Calculated properties

cubic BaSrScSbO6 (F-43m, #216); DFT-PBEsol; incompressibility 153 GPa
orthorhombic Hf2SiGeO8 (C222, #21); DFT-PBEsol; incompressibility 195 GPa
hexagonal CrP2 (P6_3/mmc, #194); optB88-vdW+U; incompressibility 131 GPa
trigonal BaLaNi2As2 (P-3m1, #164); HISS; incompressibility 85 GPa